Calculated properties

Ag<sub>2</sub>CuSbTe<sub>4</sub> (space group I-42m), +2% [100] uniaxial strain | DFT (r2SCAN) (remark: without LO-TO splitting) | ω<sub>max</sub>(Γ) 168 cm^-1
MgPt2In (space group I4/mmm), +3% biaxial strain in the (001) plane, other dimensions held | hybrid DFT (HSE06) (remark: without LO-TO splitting) | ω<sub>max</sub>(Γ) 256 cm^-1
Na<sub>2</sub>RaS<sub>4</sub>Si (space group I-42m) | DFT-PBEsol (remark: without LO-TO splitting) | ω<sub>max</sub>(Γ) 497 cm^-1
Cu<sub>3</sub>Ru (space group Cmmm) | hybrid DFT (HSE06) (remark: without LO-TO splitting) | ω<sub>max</sub>(Γ) 258 cm^-1
Mg3NBi (space group Pm-3m), at 20 GPa | DFT-PBEsol (remark: without LO-TO splitting) | ω<sub>max</sub>(Γ) 599 cm^-1
SnGe3 (space group I-42d) | GFN1-xTB (tight binding) (remark: without LO-TO splitting) | ω<sub>max</sub>(Γ) 241 cm^-1
AgMo<sub>3</sub> (space group Cmmm) | PET-OMAD-S (machine-learned potential) (remark: without LO-TO splitting) | ω<sub>max</sub>(Γ) 248 cm^-1
In3AlP2As2 (space group Amm2), +1.5% uniaxial strain along [001] | DFT (r2SCAN) (remark: without LO-TO splitting) | ω<sub>max</sub>(Γ) 360 cm^-1
Ge<sub>2</sub>La<sub>2</sub>NbTi (space group P-4m2), under biaxial strain of +2% in the (001) plane, other dimensions fixed | hybrid DFT (HSE06) (remark: without LO-TO splitting) | ω<sub>max</sub>(Γ) 246 cm^-1
CdPt<sub>3</sub> (space group P4/mmm) | DFT-PBEsol (remark: without LO-TO splitting) | ω<sub>max</sub>(Γ) 181 cm^-1
MgSSe<sub>2</sub>Zn<sub>2</sub> (space group Cmc2<sub>1</sub>) | DFT (r2SCAN) (remark: without LO-TO splitting) | ω<sub>max</sub>(Γ) 341 cm^-1
cubic spinel cadmium indium oxide, -0.5% [001] uniaxial strain | PBE0 (remark: without LO-TO splitting) | ω<sub>max</sub>(Γ) 613 cm^-1